Simulation summary

- gaseous SiCl3(NSi2H6)⁻, doublet, anion of: trichloro(disilylamino)silane: ωB97X-D3(BJ) min. Si-Cl distance (centre to ligand) 2.118 angstrom, longest centre–ligand distance r$_{max}$(Si–Cl) 2.275 angstrom, center-to-ligand Si-N separation 1.748 angstrom, smallest Cl-Si-Cl angle (at the central atom) 97 degrees, largest Cl-Si-Cl angle (at the central atom) 159 degrees, smallest Cl-Si-N angle (at the central atom) 95 degrees
- gaseous SiCl2(SMe), name: dichloro(methanethiolato)silicon: ωB97X-D3(BJ) min. Si-Cl distance (centre to ligand) 2.045 angstrom, longest centre–ligand distance r$_{max}$(Si–Cl) 2.059 angstrom, R_Si–S 2.106 angstrom, Cl-Si-Cl bond angle 109 deg, θ$_{min}$(Cl–Si–S) 106 deg, largest Cl–Si–S bond angle 111 deg
- gaseous SiCl3(SH)⁺, doublet, cation of: trichloro(sulfanyl)silane: ωB97X-D3(BJ) min. Si-Cl distance (centre to ligand) 1.977 angstrom, longest centre–ligand distance r$_{max}$(Si–Cl) 1.985 angstrom, R_Si–S 2.268 angstrom, Cl-Si-Cl bond angle 116 deg, θ$_{min}$(Cl–Si–S) 101 deg, largest Cl–Si–S bond angle 104 deg
- gaseous SiCl3(NH2): PBE0-D3(BJ) smallest Si-Cl interatomic distance, central atom to ligand 2.032 angstrom, maximum centre–ligand Si–Cl bond distance 2.043 angstrom, Si-N bond distance, center to ligand 1.683 angstrom, central Si atomic charge from intrinsic atomic orbitals 1.26 e, Bader charge of the central Si atom 3.02 e
- gaseous SiCl2(NH2)⁻, singlet, anion of: amidodichlorosilicon: ωB97X-D3(BJ) min. Si-Cl distance (centre to ligand) 2.206 angstrom, longest centre–ligand distance r$_{max}$(Si–Cl) 2.263 angstrom, R_Si–N 1.776 angstrom, Cl-Si-Cl bond angle 96 deg, θ$_{min}$(Cl–Si–N) 95 deg, largest Cl–Si–N bond angle 100 deg
- gaseous SiCl2(SMe2): PBE0-D3(BJ) smallest Si-Cl interatomic distance, central atom to ligand 2.136 angstrom, maximum centre–ligand Si–Cl bond distance 2.147 angstrom, Si-S bond distance, center to ligand 2.447 angstrom, central Si atomic charge from intrinsic atomic orbitals 0.40 e, Bader charge of the central Si atom 1.43 e
- gaseous SiCl2(AsH3)⁻, doublet, in loosely held pieces, anion of: (arsine)dichlorosilicon: ωB97X-D3(BJ) Si-Cl distance (min.) 2.199 angstrom, R_Si–As 3.257 angstrom
- gaseous SiCl2(OMe2)⁻, doublet, in loosely held pieces, anion of: dichloro(dimethyl ether)silicon: ωB97X-D3(BJ) Si-Cl distance (min.) 2.212 angstrom, R_Si–O 4.797 angstrom
- gaseous SiCl3(OH): PBE0-D3(BJ) smallest Si-Cl interatomic distance, central atom to ligand 2.017 angstrom, maximum centre–ligand Si–Cl bond distance 2.031 angstrom, Si-O bond distance, center to ligand 1.616 angstrom, central Si atomic charge from intrinsic atomic orbitals 1.33 e, Bader charge of the central Si atom 3.06 e